When a single F-for-O substitution in amorphous-phase InGaZnO4 (O site with Ga–O = 1.83 Å and Zn–O = 1.93, 1.96 Å before defect formation) is calculated with DFT (r2SCAN) (remark: a learned potential made the glass; not checked against measurements; one site in one model; the ion has left its site, so it's more like an interstitial near a neutral vacancy), the (+/−) charge transition level below the CBM is -0.89 eV.